At the r²SCAN+D3(BJ) level, germanium phosphide (GeP) (R-3m) shows an elastic modulus C33 of 37.63 GPa, an elastic modulus C44 of 16.18 GPa and a Hill-averaged Poisson ratio of 0.194.

At the r2SCAN level, Ca2TaO3 (Immm) shows an atomic volume of 12 Å³ per atom.

According to r2SCAN, AgLi2LaBi2 (P-3m1) has a calculated direct band gap of 0.691 eV.

According to PBEsol, CrPt2In (P4/mmm) ((001) plane strained biaxially by +2.4%) has a magnetic moment of 0.0 μ_B/atom.

At the r2SCAN level, Fe4Co4PtNi (Amm2) shows a magnetic moment of 1.9 μ_B/atom.

At the LAK level, Co2PdGeSi2 (P4/mmm) shows a magnetic moment of 0.3 μ_B/atom.

According to PBEsol, diamond-cubic germanium (Fd-3m) has a bulk elastic modulus of 68 GPa. When Ge (Fd-3m) is measured, the bulk modulus is 75 GPa (diamond, 300 K).

According to HSE06+D3, Hf4O4TeS3 (Pmm2) has a mass density of 9.884 g/cm3, a mean nearest-neighbor separation of 2.337 angstrom, an a-axis lattice constant of 3.562 angstrom, a cell length b of 7.189 angstrom and a cell parameter along the c axis of 6.572 angstrom.

According to PBEsol, MgIn2SiTeSe3 (Cm) has a mean distance between the indium site and the 14 closest atoms of 3.579 angstrom.

According to PBEsol+D3(BJ), BaSrHgP2 (Cmc21) (remark: doubtful: it includes the strain energy of another functional's geometry) has a formation energy of -0.9 eV per atom.

According to LMBJ, C4O6 (P21/c) (remark: doubtful) has a m_e* of 5.74 m0.

At the rev-vdW-DF2 level, SnGe6Se3Te4 (R3m) shows a formation energy of -0.2 eV per atom.

According to PBEsol, Ca2TaZrO6 (R3) has an atomic volume of 13 Å³ per atom.

According to rev-vdW-DF2, Ga2S2Te (R-3m) ((0001) plane strained biaxially by -1%) has a D(E) averaged from about 0.2 eV below to about 0.2 eV above E_F of 0.254 states/eV per atom, an energy relative to the unstrained structure of 2.286 meV per atom and an average in-plane stress (tensile positive) of -1.526 GPa.

According to vdW-DF-cx, CdZn2S2Se (R3m) has a Hill shear modulus of 21.08 GPa, a Young's modulus (Voigt–Reuss–Hill average) of 56.93 GPa, an elastic modulus C11 of 92.60 GPa, an elastic modulus C12 of 51.05 GPa and an elastic modulus C13 of 42.05 GPa.

At the r2SCAN level, BaSiO3 (P212121) (-2.4% biaxial strain in the (100) plane) shows a hole effective mass m_h* harmonically averaged over directions of 7.613 m0, an energy relative to the unstrained structure of 7.325 meV per atom and an average in-plane stress (tensile positive) of -2.844 GPa.